Simulation summary

Calculations on FePt2Ni (P4/mmm) with PBEsol yield an average DOS within approximately ±0.2 eV of the Fermi level of 0.901 states/eV per atom, a ⟨v$_{F}$⟩ of 3.397 10⁵ m/s, an electron spin polarization in an energy window around E$_{F}$ of -56.62 % and a maximum local spin moment of 3.100 Bohr magnetons.
With PBEsol, we obtain for the tantalum carbide TaC (P-6m2) (keeping the MoC lattice) a Debye temperature from elastic constants of 542.2 K. In the lab, unstrained TaC (Fm-3m) shows a Debye temperature of 573 K (from elastic constants, per gram-atom basis, average or preferred value).